Calculated properties

Crystal; Case; Functional; Remark; Result
InGaZnO4 (amorphous, quench rate = 270 K/ps); In atom (bonded to 6 O at 2.05 to 2.54 Å), no defects, quench #4; LAK on r2SCAN geometries; "such values missed their lab check, which had only other elements; a learned potential made the glass"; nuclear quadrupole interaction constant C_Q(¹¹⁵In) 130 MHz
amorphous In-Ga-Zn-O (In:Ga:Zn = 3:1:2); "In atom (with a share of the trapped electrons; neighbours O at 2.11, 2.15, 2.16, 2.28 and 2.41 Å; nearest metal In at 2.98 Å; 2.26 Å from the defect) at an O vacancy holding one H (charge -1; as H on metal; the missing O was bonded to 4 In; nearest metals In at 1.9 Å, In at 2.0 Å, In at 2.3 Å, In at 2.3 Å and Ga at 3.5 Å)"; LAK on r2SCAN geometries; "such values missed their lab check, which had only other elements; a learned potential made the glass; metals trap two of the electrons, and in HSE06 such forms are almost never as stable as charge +1"; "nuclear quadrupole interaction constant C_Q(¹¹⁵In) 266 MHz; EFG tensor asymmetry 0.21"
amorphous In2O3 (a-In2O3); In atom (bonded to 6 O at 2.10 to 2.32 Å), no defects, quench #4; r2SCAN with semicore states; "such values missed their lab check, which had only other elements; a learned potential made the glass"; nuclear quadrupole interaction constant C_Q(¹¹⁵In) 194 MHz
amorphous In-Ga-Zn-O (In:Ga:Zn = 10:1:1); In atom (bonded to 6 O at 2.12 to 2.44 Å), no defects, quench #2; HSE06 on r2SCAN geometries; "such values missed their lab check, which had only other elements; a learned potential made the glass"; nuclear quadrupole interaction constant C_Q(¹¹⁵In) 178 MHz
amorphous ternary oxide containing indium and gallium in a mole ratio of 3 to 1; "In atom (bonded to 5 O; 3.26 Å from the defect) at an O vacancy holding two H (charge 0; as two H on metals; the missing O was bonded to 3 In; nearest metals In at 1.9 Å, In at 2.1 Å, In at 2.1 Å, In at 3.7 Å and In at 3.7 Å)"; r2SCAN; "such values missed their lab check, which had only other elements; a learned potential made the glass"; "nuclear quadrupole interaction constant C_Q(¹¹⁵In) 207 MHz; EFG tensor asymmetry 0.72"
amorphous In-Ga-Zn-O (In:Ga:Zn = 4:2:3); "In atom (bonded to 6 O; 3.68 Å from the defect) at interstitial H (charge -1; as a hydroxyl; nearest metals Zn at 2.4 Å, In at 2.6 Å, In at 2.6 Å, In at 3.0 Å and In at 3.0 Å)"; r2SCAN; "such values missed their lab check, which had only other elements; a learned potential made the glass; it may ionize in a larger cell; metals trap two of the electrons, and in HSE06 such forms are almost never as stable as charge +1; includes a lasting rearrangement of the glass; the sign means little, as η is near 1"; "nuclear quadrupole interaction constant C_Q(¹¹⁵In) -222 MHz; EFG tensor asymmetry 0.95"
amorphous In-Ga-Zn-O (In:Ga:Zn = 2:1:1); "In atom (neighbours O at 2.06, 2.09, 2.12 and 2.30 Å; H at 1.85 Å; nearest metal Ga at 3.11 Å; 1.85 Å from the defect) at an O vacancy holding two H (charge 0; as two H on metals; the missing O was bonded to 4 In; nearest metals In at 1.9 Å, In at 2.4 Å, In at 2.6 Å, In at 3.5 Å and In at 3.6 Å)"; r2SCAN; "such values missed their lab check, which had only other elements; a learned potential made the glass; includes a lasting rearrangement of the glass"; "nuclear quadrupole interaction constant C_Q(¹¹⁵In) -114 MHz; EFG tensor asymmetry 0.89"
amorphous In-Ga-Zn-O (In:Ga:Zn = 3:1:1); In atom (bonded to 6 O at 2.08 to 2.30 Å), no defects, quench #3; r2SCAN with semicore states; "such values missed their lab check, which had only other elements; a learned potential made the glass"; nuclear quadrupole interaction constant C_Q(¹¹⁵In) -187 MHz
amorphous In-Ga-Zn oxide (In:Ga:Zn = 1:1:4); In atom (bonded to 5 O at 2.12 to 2.37 Å), defect-free, quenched sample 3; r2SCAN; "such values missed their lab check, which had only other elements; a learned potential made the glass"; "nuclear quadrupole interaction constant C_Q(¹¹⁵In) -196 MHz; EFG tensor asymmetry 0.49"